{"compound": "C3N4Zr7", "space_group": "Cm, no. 8", "system": "neutral C vacancy (V_{C}) (site 2 of 3), 42-atom cell, from the pure elements", "method": "r2SCAN+D3(BJ)", "remark": "doubtful: it includes the strain energy of another functional's geometry", "E_f [eV]": 2.19}
{"compound": "BaSbAsO6", "space_group": "P312", "system": "neutral As interstitial, 27-atom cell, from the pure elements", "method": "SCAN+rVV10", "remark": "doubtful: it includes the strain energy of another functional's geometry", "E_f [eV]": 4.04}
{"compound": "Al3Ni2Ru", "space_group": "P-3m1, no. 164", "system": "neutral Al vacancy (V_{Al}) (next to 5 Ni and 3 Ru), 36-atom cell, from the pure elements", "method": "LDA", "remark": "doubtful: it includes the strain energy of another functional's geometry", "E_f [eV]": 3.18}
{"compound": "SnGe9", "space_group": "I-4m2", "system": "neutral Ge vacancy (site 1 of 5), 30-atom cell, Ge-rich", "method": "r²SCAN", "E_f [eV]": 2.90}